formula & space group & functional & result \\
\hline
Heusler SnPd₂Dy & - & r2SCAN meta-GGA & color coordinate L* 77; a* -6; b* coordinate in CIELAB colour space 29; chroma C* 30 \\
monoclinic PuBiBa₂O₆ & C2/m & r2SCAN meta-GGA & net spin moment 0.0 Bohr magnetons per atom \\
tetragonal Cu₄Pd₅Fe & P4/mmm & r2SCAN meta-GGA & reflectance at 450 nm 57 %; reflectance at 550 nm 61 %; reflectance at 633 nm 66 %; reflectance at 650 nm 67 % \\
CsRb2Cl3 & P-3m1 & r²SCAN+rVV10 & m_h* (ab plane) 4.4 m₀; m_h* along c 4.8 m₀ \\
hexagonal GaCuPdMg₃Y₃ & P6̄ & r2SCAN meta-GGA & 4s orbital population per Ga atom (occupied states) 1.3; E_F-referenced center of mass of the occupied Ga 4s partial DOS -6.25 eV; 4p orbital population per Ga atom (occupied states) 2.9; E_F-referenced center of mass of the occupied Ga 4p partial DOS -1.68 eV \\
orthorhombic Sc₂BeCeN₄ & Cmcm & r2SCAN meta-GGA & effective electron mass in the a direction 1.4 m₀; electron effective mass along b 1.6 m₀; electron effective mass along the c axis 34 m₀ \\
CsNaNpBr5 & C2/c & r²SCAN+U & E above hull 49 meV atom⁻¹; crystallographic density D_x 3.96 g/cm^3 \\
monoclinic Ru₂Si & C2/m & r2SCAN meta-GGA & Ru 4d partial density of states at the Fermi level per eV per Ru atom 0.84; Si 3p partial density of states at the Fermi level per eV per Si atom 0.077 \\
rhombohedral AlGaFe₃ & R3̄m & r2SCAN meta-GGA & 3d orbital population per Fe atom (occupied states) 6.8; E_F-referenced center of mass of the occupied Fe 3d partial DOS -2.43 eV; 4s orbital population per Ga atom (occupied states) 1.2; E_F-referenced center of mass of the occupied Ga 4s partial DOS -6.39 eV; 4p orbital population per Ga atom (occupied states) 2.3; E_F-referenced center of mass of the occupied Ga 4p partial DOS -3.39 eV \\
orthorhombic CoMnMo & Imma & r2SCAN meta-GGA & B_0 217 GPa \\
rhombohedral CoZn₂F₆ & R3 & r²SCAN+U & B_0 68 GPa \\
orthorhombic C₇H₆BrCl & Pna2₁ & r²SCAN + SOC & spin splitting of the valence band 0.00 meV; spin-splitting energy ΔE (CB) 0.00 meV \\